| Compound | Symmetry | Case | Theory | Remark | Result |
|---|---|---|---|---|---|
| alpha-quartz silicon(IV) oxide | - | carbon on the oxygen site, charge -1, spin 1/2, about C1 symmetry, nucleus: Si with 3 O at 1.65 to 1.66 Å and 1 C at 1.74 Å, 1.74 Å from the atom with the most spin | r²SCAN on HSE06 geometries | - | spin-up minus spin-down electron count in the atom's Voronoi cell 0.038 electrons |
| 4H-carborundum | P6$_3$mc, no. 186 | pair made of a vacancy on the silicon sublattice and nitrogen on the carbon site, 4H polytype, charge 0, spin 3/2, on the hexagonal site of C and the quasi-cubic site of Si, about Cs symmetry, nucleus: C with 3 Si at 1.84 Å, with the most spin, mean of 3 alike | r²SCAN on HSE06 geometries | a state with opposed spins is lower; not HSE06's ground state | spin-up minus spin-down electron count in the atom's Voronoi cell 0.751 electrons |
| Si (elemental silicon) | - | substitutional silver impurity, charge -1, spin 1, about C3v symmetry, nucleus: Si with 4 Si at 2.35 to 2.36 Å, 3.85 Å from the atom with the most spin, mean of 6 alike | r²SCAN on HSE06 geometries | the ground state is unsure | spin-up minus spin-down electron count in the atom's Voronoi cell 0.035 electrons |
| sinoite (disilicon dinitride oxide) | - | iron on the silicon site, charge -1, spin 5/2, about C1 symmetry, nucleus: N with 2 Si at 1.67 to 1.68 Å and 1 Fe at 1.89 Å, 1.89 Å from the atom with the most spin | r²SCAN on HSE06 geometries | - | spin-up minus spin-down electron count in the atom's Voronoi cell 0.192 electrons |
| beta-trisilicon tetranitride | P6$_3$/m, no. 176 | tantalum interstitial, charge +1, spin 1, about S6 symmetry, nucleus: Si with 4 N at 1.71 to 1.77 Å, 2.82 Å from the atom with the most spin, mean of 6 alike | r²SCAN on HSE06 geometries | - | spin-up minus spin-down electron count in the atom's Voronoi cell 0.016 electrons |
| zinc blende SiGe | - | nitrogen on the silicon site, an ordered alloy, charge 0, spin 1/2, about Td symmetry, nucleus: Ge with 4 Si at 2.40 Å, 5.71 Å from the atom with the most spin, mean of 12 alike | PBEsol on HSE06 geometries | - | spin-up minus spin-down electron count in the atom's Voronoi cell 0.000 electrons |
| ferroelectric orthorhombic hafnium(IV) oxide | - | native oxygen interstitial, charge -1, spin 1/2, about C1 symmetry, nucleus: Hf with 7 O at 2.05 to 2.21 Å, 2.07 Å from the atom with the most spin | DFT-HSE06 | this charge is never the stable one; the electron may be partly the host's own | spin-up minus spin-down electron count in the atom's Voronoi cell -0.009 electrons; p-orbital spin population in the atom's PAW sphere -0.001 electrons; integrated d spin density inside the atomic PAW sphere -0.009 electrons |
| α-aluminum(III) oxide | - | iron interstitial, charge -1, spin 1/2, about C1 symmetry, nucleus: Fe with 3 O at 1.86 to 2.08 Å and 3 Al at 2.14 to 2.26 Å, part of the defect and with the most spin | PBEsol on HSE06 geometries | this charge is never the stable one | spin-up minus spin-down electron count in the atom's Voronoi cell 0.991 electrons |